{"formula": "Sr-doped tetragonal (P42/nmc) ZrO2 with Sr on 6.25% of cation sites and compensating vacancies on 3.12% of O sites", "case": "Zr30Sr2O62 SQS supercell, one configuration, matched to the polar phase's (001) plane at -2% biaxial strain, own lowest-energy orientation", "xc": "HSE06 on r2SCAN+rVV10 geometries", "remark": "not checked against measurements", "highest occupied electronic level measured from that of the polar Pca2_1 film, with energies lined up at the anions [eV]": -0.03, "conduction band minimum relative to that of the polar Pca21 film (aligned at the anions) [eV]": 0.49}
{"formula": "polar orthorhombic ZrO2 (space group 29) with cation-site Ba at 6.25% and compensating O vacancies on 3.12% of the O sublattice", "case": "Zr30Ba2O62 SQS supercell, one configuration, matched to the polar phase's (001) plane at +2% biaxial strain, own lowest-energy orientation", "xc": "HSE06 on r2SCAN+rVV10 geometries", "remark": "not checked against measurements", "highest occupied electronic level measured from that of the polar Pca2_1 film, with energies lined up at the anions [eV]": -0.03, "conduction band minimum relative to that of the polar Pca21 film (aligned at the anions) [eV]": 0.08}
{"formula": "tetragonal (P42/nmc) ZrO2 with N on 3.12% of the anion sites and compensating vacancies on 1.56% of the O sites", "case": "clamped to the polar phase's (001) plane at -2% biaxial strain, in its own lowest orientation, Zr32O61N2 cell", "xc": "HSE06 on r2SCAN+rVV10 geometries", "remark": "not checked against measurements", "highest occupied electronic level measured from that of the polar Pca2_1 film, with energies lined up at the anions [eV]": 0.33, "conduction band minimum relative to that of the polar Pca21 film (aligned at the anions) [eV]": 0.49}
{"formula": "antipolar orthorhombic Pbca ZrO2 with a lutetium cation fraction of 6.25% and a compensating oxygen-vacancy concentration of 1.56% of O sites", "case": "Zr30Lu2O63 SQS supercell, one configuration, matched to the polar phase's (001) plane at 0% biaxial strain, own lowest-energy orientation", "xc": "HSE06 on r2SCAN+rVV10 geometries", "remark": "not checked against measurements", "highest occupied electronic level measured from that of the polar Pca2_1 film, with energies lined up at the anions [eV]": -0.11, "conduction band minimum relative to that of the polar Pca21 film (aligned at the anions) [eV]": -0.04}
{"formula": "P21/c Hf0.5Zr0.5O2 with 12.5% of the cations replaced by La, charge-balanced by O vacancies at 3.12% site concentration", "case": "Hf14Zr14La4O62 SQS supercell, one configuration, matched to the polar phase's (001) plane at +2% biaxial strain, own lowest-energy orientation", "xc": "HSE06 on r2SCAN+rVV10 geometries", "remark": "not checked against measurements; the polar phase is strongly distorted", "highest occupied electronic level measured from that of the polar Pca2_1 film, with energies lined up at the anions [eV]": 0.01, "conduction band minimum relative to that of the polar Pca21 film (aligned at the anions) [eV]": -0.04}
{"formula": "antipolar orthorhombic Pbca Hf0.5Zr0.5O2 with a beryllium cation fraction of 3.12% and a compensating oxygen-vacancy concentration of 1.56% of O sites", "case": "Zr16Hf15BeO63 SQS supercell, one configuration, matched to the polar phase's (001) plane at +2% biaxial strain, own lowest-energy orientation", "xc": "HSE06 on r2SCAN+rVV10 geometries", "remark": "not checked against measurements", "highest occupied electronic level measured from that of the polar Pca2_1 film, with energies lined up at the anions [eV]": -0.11, "conduction band minimum relative to that of the polar Pca21 film (aligned at the anions) [eV]": 0.03}
{"formula": "monoclinic (P21/c) HfO2 with Ca on 6.25% of the cation sites and compensating vacancies on 3.12% of the O sites", "case": "clamped to the polar phase's (001) plane at +2% biaxial strain, in its own lowest orientation, one quasi-random Hf30Ca2O62 cell", "xc": "HSE06 on r2SCAN+rVV10 geometries", "remark": "not checked against measurements", "highest occupied electronic level measured from that of the polar Pca2_1 film, with energies lined up at the anions [eV]": 0.07, "conduction band minimum relative to that of the polar Pca21 film (aligned at the anions) [eV]": 0.08}